product complex of the gas-phase ligand exchange AlF3 + Al(N(CH3)2)3 → Al(N(CH3)2)F2 + Al(N(CH3)2)2F, singlet state; ωB97X-D3(BJ); distance between the Al and F atoms that become bonded in the reaction: 1.67 Å; bond order (Mayer) of the Al–F bond formed on going from reactants to products: 1.10
the product complex of the gas-phase ligand exchange MoF5 + AlI3 → MoF4I + AlFI2, doublet; ωB97X-D3(BJ); distance between the Al and F atoms that become bonded in the reaction: 1.65 Å; bond order (Mayer) of the Al–F bond formed on going from reactants to products: 1.14
the transition state of the gas-phase ligand exchange WHF5 + AlH3 → WH2F4 + AlH2F, singlet path, step 2 of 2; ωB97X-D3(BJ); distance between the Al and F atoms that become bonded in the reaction: 1.77 Å; bond order (Mayer) of the Al–F bond formed on going from reactants to products: 0.70